r2SCAN+DMFT at 600 K with no U on the anions run on Ti8CN7 (Fm-3m) finished: ratio of DMFT to DFT optical spectral weight up to 0.5 eV = 92 %, daylight transmittance of a 10 nm film of the metal from dynamical mean-field theory = 70 %, solar absorptance αs of a planar surface (DMFT) = 32.1 %, DMFT absorption coefficient at 5000 nm = 62.9 per μm, reflectance at a wavelength of 5000 nm from dynamical mean-field theory = 95 %, paramagnetic gap from the DMFT optics calculation = 0.0 eV
Boltzmann equation in r2SCAN run on zinc blende ZnS (F-43m) finished: r2SCAN BTE coherent share of κ_lat at room temperature = 1.08 %, ratio of largest to smallest principal lattice thermal conductivity at room temperature from the phonon Boltzmann equation at the r²SCAN level = 1.00, smallest eigenvalue of the κL tensor at room temperature (r2SCAN-BTE) = 36.04 W m⁻¹ K⁻¹, r2SCAN BTE mode-averaged phonon linewidth normalized by frequency at room temperature = 1.78 %, BTE-calculated mean phonon thermal conductivity κph at room temperature using the r²SCAN functional = 36.04 W m⁻¹ K⁻¹, r2SCAN orientationally averaged lattice thermal conductivity κ_lat for 20 nm grains at room temperature = 4.53 W m⁻¹ K⁻¹ [observed: thermal conductivity = 26.4 W/(m K) (zincblende, 273 K, natural mineral)]
r2SCAN meta-GGA run on lanthanum rhodium silicide La4Rh3Si (Pmm2) finished: E_f = -0.8 eV atom⁻¹
r2SCAN meta-GGA run on Sr4AuZn3 intermetallic (Pmm2) finished: total magnetic moment per atom = 0.0 μB per atom
r2SCAN+D4 run on TiTeSe (P3m1) finished: average volume per atom = 25 Å^3/atom
Eliashberg theory (on r2SCAN's linear response, with PBEsol's spin-orbit correction) run on scandium hafnium nitride Sc2HfN3 (Immm) finished: γ (r2SCAN, with SOC correction if any) = 3.30 mJ/(mol K²), superconducting transition temperature from anisotropic Eliashberg theory in r2SCAN, including any correction for spin-orbit coupling = 0.1 K, EPC constant λ = 0.32, superconducting critical temperature Tc from the isotropic Eliashberg equations = 0.0 K, λ⟨ω²⟩ (r2SCAN, with any SOC correction) = 842 meV², logarithmic moment ω_log of the Eliashberg spectral function at the r2SCAN level, after any spin-orbit correction = 43.5 meV
r2SCAN+rVV10 run on NaErTe2 (R-3m) finished: theoretical density = 6.07 g/cc, formation energy with respect to competing phases = -109 meV atom⁻¹
Eliashberg theory (on r2SCAN's linear response, with PBEsol's spin-orbit correction) run on Ta4Mo intermetallic (I4/mmm), spin-orbit: if heavy finished: ξ0 (clean limit, r2SCAN + any SOC correction) = 62 nm, r2SCAN Fermi-surface spread of the superconducting gap Δk, including any spin-orbit correction = 41 %, λ⟨ω²⟩ (r2SCAN, with any SOC correction) = 211 meV²